{"compound": "loss of one Cl atom from adsorbed Al(CH3)2Cl to the Rh(100) surface, leaving Al(CH3)2* and Cl*", "method": "rev-vdW-DF2", "remark": "this method missed its lab check; it probably has a faster way to split", "activation barrier from the adsorbed reactant [eV]": 0.21, "energy of the transition state relative to the gas-phase reactant [eV]": -2.02}
{"compound": "surface reaction Ir(hfac)(CO)2(ads) → Ir(CO)2(ads) + hfac(ads) on Ir(100)", "system": "hfac: hexafluoroacetylacetonate", "method": "r2SCAN+rVV10//rev-vdW-DF2", "remark": "the same calculation in rev-vdW-DF2 missed its lab check; the barrier may be too low, as DFT didn't follow the whole path; it probably has a faster way to split", "activation barrier from the adsorbed reactant [eV]": 1.06, "energy of the transition state relative to the gas-phase reactant [eV]": -3.18}
{"compound": "CH3CH2I(a) → CH2CH2I(a) + H(a) on the Ru(0001) surface with a preadsorbed chlorine density of 5.9 atoms/nm²", "system": "slab area 1.02 × 10⁻¹⁴ cm² per cell", "method": "r2SCAN+rVV10//rev-vdW-DF2", "remark": "the same calculation in rev-vdW-DF2 missed its lab check on clean surfaces' barriers; the barrier may be too high, as the path starts above the reactants' lowest state", "activation barrier from the adsorbed reactant [eV]": 1.10, "reverse activation barrier from the separately adsorbed products [eV]": 0.60}